Calculated properties

formula & space group & case & functional & remark & result \\
\hline
m-hafnium oxide & - & $\mathrm{Ca_{Hf}}$–$\mathrm{Y_{Hf}}$ center & HSE & - & binding energy E$_b$ for E$_F$ at midgap (isolated defects minus complex) -0.38 eV; binding energy E$_b$ for E$_F$ at the CBM (isolated defects minus complex) -0.38 eV \\
α-quartz SiO2 & P3221 & vacancy of Si next to interstitial Li & HSE & v_Si(-3) may not be converged & binding energy E$_b$ for ($\mathrm{V_{Si}}$-$\mathrm{Li_{i}}$)′′ from $\mathrm{V_{Si}}$′′′ + $\mathrm{Li_{i}}^{•}$ (isolated defects minus complex) 5.17 eV \\
alpha-alumina & #167 & $\mathrm{C_{O}}$–$\mathrm{C_{O}}$ center & PBE0 & C_O–C_O(+6) may not be converged; a level of C_O–C_O may be missing & binding energy E$_b$ for ($\mathrm{C_{O}}$-$\mathrm{C_{O}}$)$^{••••••}$ from $\mathrm{C_{O}}^{•••}$ + $\mathrm{C_{O}}^{•••}$ (isolated defects minus complex) 0.21 eV \\
monoclinic zirconia & #14 & $\mathrm{Ge_{Zr}}$–$\mathrm{Ti_{Zr}}$ center & PBE0 & the host may rearrange around Ge_Zr–Ti_Zr(+2) & binding energy E$_b$ for ($\mathrm{Ge_{Zr}}$-$\mathrm{Ti_{Zr}}$)$^{••}$ from $\mathrm{Ge_{Zr}}^{•}$ + $\mathrm{Ti_{Zr}}^{•}$ (isolated defects minus complex) 0.32 eV \\
HfZrO4 & Pc & La on Hf's site next to Sr on Hf's site, an ordered alloy & HSE & - & binding energy E$_b$ for ($\mathrm{La_{Hf}}$-$\mathrm{Sr_{Hf}}$)$^{×}$ from $\mathrm{La_{Hf}}^{×}$ + $\mathrm{Sr_{Hf}}^{×}$ (isolated defects minus complex) 0.21 eV; binding energy E$_b$ for ($\mathrm{La_{Hf}}$-$\mathrm{Sr_{Hf}}$)′′′ from $\mathrm{La_{Hf}}$′ + $\mathrm{Sr_{Hf}}$′′ (isolated defects minus complex) -0.43 eV \\